cubic lead hafnate in Pm-3m, relaxed from Pmmm | HSE | structural energy difference relative to the Pm-3m form 0.00 meV per atom
lead titanate in Amm2 | rev-vdW-DF2 | structural energy difference relative to the Pm-3m form -11.93 meV per atom
yttrium orthoaluminate in R-3c | GGA-PBE (remark: doubtful) | structural energy difference relative to the Pm-3m form -115.2 meV per atom
lead zirconate in Amm2 | DFT-LDA | structural energy difference relative to the Pm-3m form -32.43 meV per atom
strontium stannate in Cmcm | GGA-PBEsol | structural energy difference relative to the Pm-3m form 4.22 meV per atom
antimony in P63/mmc | SevenNet-0 (machine-learned potential) | structural energy difference relative to the Pm-3m form 238.5 meV per atom
strontium zirconate in Imma | rev-vdW-DF2 (remark: doubtful: it includes the strain energy of another functional's geometry) | structural energy difference relative to the Pm-3m form -47.32 meV per atom